Simulation summary

## amorphous InGaZnO4 (cooled at 3 K/ps), O atom (bonded to 2 In, 1 Ga and 1 Zn; 3.26 Å from the defect) at an O vacancy holding one H (charge -1; as H on metal; the missing O was bonded to 1 Ga and 2 Zn; nearest metals Ga at 1.8 Å, Zn at 2.0 Å, Zn at 2.7 Å, Ga at 3.0 Å and Ga at 3.3 Å)
HSE06 on r2SCAN geometries results
remark: such values missed their lab check; a learned potential made the glass; metals trap two of the electrons, and in HSE06 such forms are almost never as stable as charge +1; includes a lasting rearrangement of the glass
C_Q(¹⁷O): 2.47 MHz